DFT results

When PdAu₇ [Cmmm] (-2% strain applied along the [100] axis) is calculated with DFT-PBEsol (remark: doubtful), the E_strain is 1.567 meV per atom.

When Heusler YAu₂In [Fm3̄m] is calculated with DFT-PBEsol, the DOS near E_F (about ±0.2 eV) is 0.410 states/eV per atom and the average band velocity magnitude at E_F is 8.353 10⁵ m/s.

We ran DFT (r2SCAN) on TiMoN₂ [P3̄m1] and found that its DOS near E_F (about ±0.4 eV) is 0.381 states/eV per atom.

We ran DFT-PBE on AgAu₂ [Cmcm] (biaxially strained by +1% in the (001) plane) and found that its volume per atom is 18 Å3/atom.

We ran PW91 on Fe₃CoPt₃Ni₅ [Pmm2] (biaxially strained by +3% in the (001) plane) and found that its magnetization M is 1.2 μB/atom.

We ran DFT-PBE on CeLaH₄ [R3̄m] and found that its magnetization M is 0.1 μB/atom.

We ran revTPSS on CdHgSbF [P6̄m2] and found that its DOS near E_F (about ±0.2 eV) is 0.176 states/eV per atom and its average band velocity magnitude at E_F is 6.119 10⁵ m/s.

When Mo₃Ni [Pm3̄m] is calculated with PET-OMat-S (machine-learned potential), the min. optical phonon freq. at Γ (imag. as negative) is 164.8 cm-1.

When Ca₂FeH₆ [Fm3̄m] is calculated with DFT (r2SCAN) (remark: without LO-TO splitting), the ω_max(Γ) is 1753 cm-1.

When Au2PdInSn4 [P2/m] (-0.75% biaxial strain in the (001) plane) is calculated with DFT-PBEsol, the DOS near E_F (about ±0.2 eV) is 0.414 states/eV per atom, the E_strain is 0.533 meV per atom and the mean in-plane normal stress in the tension-positive convention is -0.570 GPa.

We ran LDA (VWN) on Zr₄CrC₂N₃ [I4/mmm] and found that its magnetization M is 0.3 μB/atom.

When Si₄C₃Ge [Pmm2] (at 2 gigapascals) is calculated with GFN1-xTB (tight binding), the DOS near E_F (about ±0.2 eV) is 0.139 states/eV per atom.